compound	symmetry	case	method	result
Mg₂Si₂PAs₃	No. 5	Ge_P defect, on 1 of 4 sublattice sites	HSE06	calculated occupied-unoccupied gap 0.899 eV; cell spin magnetic moment 1 μB; largest on-site spin moment 0.286 μB
Sn₂Pb₄S₃Se₃	No. 25	neutral v_S defect (site 1 of 3), supercell size: 24 atoms	MS1	calculated occupied-unoccupied gap 0.000 eV
LiCaUF8	I-4	W substituting for U, 1 in 4	HSE06	calculated occupied-unoccupied gap 0.687 eV; cell spin magnetic moment 4 μB; largest on-site spin moment 0.870 μB
Dion–Jacobson Nb₂BiCsO₇	-	P_O defect (site 4 of 4), on 1 of 28 sublattice sites	PBEsol	calculated occupied-unoccupied gap 0.224 eV
SnGe₅	No. 1	-	HSE06	calculated occupied-unoccupied gap 0.152 eV
Cu₂SiS₃	No. 36	Br_S defect (next to 3 Cu and 1 Si), on 1 of 18 sublattice sites	PBEsol	calculated occupied-unoccupied gap 0.000 eV
chalcopyrite GaAgSe₂	No. 122	Te_Ga defect, 25% Te substitution	AM05	calculated occupied-unoccupied gap 0.019 eV
AlIrF₆	No. 148	neutral v_Al defect, supercell size: 32 atoms	PBEsol	calculated occupied-unoccupied gap 0.000 eV